Task: estimate the HSE06-D3(BJ)//r2SCAN+rVV10 with a ωB97M-V cluster correction result for the reaction O-H* + O-SnI3* → (O)2SnI2* + HI (later ligand exchange; following O-H* + SnI4 → O-SnI3* + HI; the grafted Sn is bonded to one O of the surface) on OH-covered a-SiO2 with 4.1 OH sites per nm² (simulation cell of area 1.45 nm²) (remark: r2SCAN+rVV10 missed its lab check on barriers; one patch of a glass that a learned potential made).
Answer: activation barrier 1.67 eV and reverse barrier (from the adsorbed products) 0.60 eV

Q: What does r2SCAN+rVV10 give for the reaction Sn-O + NH3 → Sn-NH2 + H-O of one molecule with one Sn-O bond in SnO2 glass (one typical site with d(Sn–O) = 2.12 Å, CN(attacked Sn) = 6 O, CN(leaving O) = 4 Sn, ∠Sn–O–Sn = 95°, 100° and 117° to this bond) (remark: barely checked against measurements; a learned potential made the glass; other bonds change too; probably about 0.2 eV too low, to judge by coupled cluster on molecules; the search is unsure in glasses with a metal; includes the molecule's move from another atom, where it may react more easily)?
A: The activation barrier (from the molecule's lowest state beside the bond) is 0.90 eV.

Q: What does r2SCAN+rVV10 give for the reaction O-H* + O-GaMe2* → (O)2GaMe* + CH4 (later ligand exchange; following O-H* + GaMe3 → O-GaMe2* + CH4; the grafted Ga is bonded to one O and one OH of the surface) on hydroxylated monoclinic HfO2(-111), with 2.3 terminal OH and 2.3 bridging OH per nm² (1.31 nm² cell) (remark: this method missed its lab check on barriers)?
A: The activation barrier is 1.65 eV and the reverse barrier (from the adsorbed products) is 1.27 eV.

Q: What does rev-vdW-DF2//r2SCAN+rVV10 give for the reaction SnCl3* → SnCl2* + Cl* (decomposition of an adsorbed fragment; the group's Cl moves to a surface Si atom that is three or more bonds from its site, and its Sn atom bonds to a surface Si atom that is three or more bonds from its site) at the two atoms of one dimer (Si-SnCl3 and Si-Cl) on (001)-(2×1) surface of Si, clean away from the reaction site (surface supercell of 2.36 nm²) (remark: r2SCAN+rVV10 missed its lab check on barriers; a higher saddle may lie on the way; may be too high, as neighbouring dimers tilt alike at a saddle; the saddle covers only a later part of the step; the surface rearranged as it relaxed)?
A: The activation barrier (from the start of the path) is 0.16 eV and the overall barrier (largest rise from any state to a later one) is 0.18 eV.